When the reaction MoH(Cp)* → MoH* + (Cp)* on Mo/N-terminated β-Mo2N(001) is calculated with rev-vdW-DF2 (remark: this method puts whole depositions too far uphill), the reaction energy relative to isolated adsorbed species, without coadsorbate interactions is 0.95 eV.
We ran RPBE//rev-vdW-DF2 on the reaction AlH(N(CH3)2)2* → AlH(N(CH3)2)* + N(CH3)2* on Al-terminated θ-CuAl2(001) (remark: this method puts whole depositions too far uphill) and found that its reaction energy relative to isolated adsorbed species, without coadsorbate interactions is 0.14 eV.
We ran RPBE//rev-vdW-DF2 on the surface reaction MoI2(ads) + H(ads) → MoI(ads) + HI(ads) on Si-terminated hexagonal MoSi2(10-11) (remark: this method puts whole depositions too far uphill) and found that its reaction energy relative to isolated adsorbed species, without coadsorbate interactions is 1.19 eV.
When the elementary step SiF(ads) + H(ads) → HF(ads) + Si(ads) on Rh(211) is calculated with RPBE//rev-vdW-DF2 (remark: not checked against measurements), the reaction energy relative to isolated adsorbed species, without coadsorbate interactions is 1.56 eV.
When CH2NH2* → CH2* + NH2* on Co/Si-terminated CoSi(100) is calculated with r2SCAN+rVV10//rev-vdW-DF2 (remark: not checked against measurements; the energy of spin polarization is rev-vdW-DF2's; the slab's lower magnetic state isn't used), the reaction energy relative to isolated adsorbed species, without coadsorbate interactions is -0.35 eV.
We ran r2SCAN+rVV10//rev-vdW-DF2 on the reaction Ni(CH2CHCH2)(Cp)* → Ni(CH2CHCH2)* + (Cp)* on Al/Ni-terminated NiAl(110) (remark: this method puts whole depositions too far uphill) and found that its reaction energy relative to isolated adsorbed species, without coadsorbate interactions is -0.98 eV.
We ran ωB97M-V//r2SCAN+rVV10 on the reaction [C4H9S]* + Hf(NMe2)4 → NMe2* + [C4H9S]Hf(NMe2)3 (Hf(NMe2)4 = tetrakis(dimethylamido)hafnium) at a full inhibitor layer of butanethiol (bound by BuSH + OH* → C4H9S* + H2O; 3.3 per nm²), less one molecule per cell, on a-HfO2 with an OH site density of 6.7 sites/nm² (lateral cell area: 1.19 nm²) (remark: not checked against measurements; in the adsorbed product the ligand only bridges to the surface; one patch of a glass that a learned potential made) and found that its reaction energy from the separated reactants to the adsorbed products is -1.60 eV.
We ran rev-vdW-DF2//r2SCAN+rVV10 on the reaction Mo(cht)(CO)3 → Mo(cht)(CO)2* + CO* (Mo(cht)(CO)3 = tricarbonyl(cycloheptatriene)molybdenum) at a full inhibitor layer of acetic acid (bound by AcOH → C2H3O2* + ½ H2; 5.6 per nm²), less one molecule per cell, on bare TiN(100) (1.78 nm² cell) (remark: not checked against measurements) and found that its reaction energy from the separated reactants to the adsorbed products is 0.12 eV.
We ran rev-vdW-DF2//r2SCAN+rVV10 on the reaction O-[C5H13O2Si]* + Hf(OtBu)4 → O-Hf(OtBu)3* + [C5H13O2Si]OtBu (Hf(OtBu)4 = tetrakis(tert-butoxo)hafnium) at a full inhibitor layer of trimethoxy(propyl)silane (bound by Si(nPr)(OMe)3 + H* → SiC5H13O2* + CH4O; 2.8 per nm²), less one molecule per cell, on amorphous SiO2 with 4.1 OH per nm² (1.45 nm² cell) (remark: not checked against measurements; one patch of a glass that a learned potential made; the slab has a lower form) and found that its reaction energy from the separated reactants to the adsorbed products is 0.85 eV.
We ran r2SCAN on r2SCAN+rVV10 geometries on the reaction Hf-O + HCl → Hf-Cl + H-O of one molecule with one Hf-O bond in HfSiO4 with an amorphous structure (attack on Hf bonded to 6 O, cleaving one 1.95 Å bond to O that bridges 2 Hf at 107°, site chosen for low product energy) (remark: the same calculation in r2SCAN+rVV10 missed its lab check on reaction energies; a learned potential made the glass; other bonds change too; the search is unsure in glasses with a metal; the molecule splits at another bond first; the attacked bond doesn't fully break) and found that its ΔE_rxn (vs. free molecule + empty glass, negative = favourable) is -1.11 eV.
When the reaction C2* → 2 C* on Ni(111) is calculated with optB88-vdW//rev-vdW-DF2 (remark: not checked against measurements), the reaction energy relative to isolated adsorbed species, without coadsorbate interactions is 0.37 eV.
We ran optB88-vdW//rev-vdW-DF2 on surface decomposition of SiH2Cl2* to SiH2Cl* + Cl* on the Si termination of Mo3Si(110) (remark: not checked against measurements) and found that its reaction energy relative to isolated adsorbed species, without coadsorbate interactions is 0.04 eV.
When the reaction Hf(OtBu)4 → C16H35HfO4* + H* (by C-H scission; Hf(OtBu)4 = tetrakis(tert-butoxo)hafnium) at a full inhibitor layer of ethanol (bound by EtOH → C2H5O* + ½ H2; 4.7 per nm²) on clean Cu(111) surface (lateral cell area: 1.48 nm²) is calculated with rev-vdW-DF2//r2SCAN+rVV10 (remark: not checked against measurements; the inhibitors move aside, over an unknown barrier), the reaction energy from the separated reactants to the adsorbed products is 0.73 eV.
When the reaction SiFI2* → SiI2* + F* on Si-terminated C54-TiSi2(111) is calculated with optB88-vdW//rev-vdW-DF2 (remark: not checked against measurements), the reaction energy relative to isolated adsorbed species, without coadsorbate interactions is 0.26 eV.
When the reaction cyclo[C(CH2CH3)CH(O)CHCHCHCH]* + O* → cyclo[C(CH2CH2)CH(O)CHCHCHCH]* + OH* on Ru(10-15) is calculated with r2SCAN+rVV10//rev-vdW-DF2 (remark: not checked against measurements), the reaction energy relative to isolated adsorbed species, without coadsorbate interactions is 0.03 eV.
When the reaction Al-N + NH3 → Al-NH2 + H-N of one molecule with one Al-N bond in AlN with an amorphous structure (lowest identified by screening such bonds) is calculated with rev-vdW-DF2 on r2SCAN+rVV10 geometries (remark: the same calculation in r2SCAN+rVV10 missed its lab check on reaction energies; a learned potential made the glass; the search is unsure in glasses with a metal; the attacked bond doesn't fully break; includes a lasting rearrangement of the glass), the ΔE_rxn (vs. free molecule + empty glass, negative = favourable) is -0.23 eV.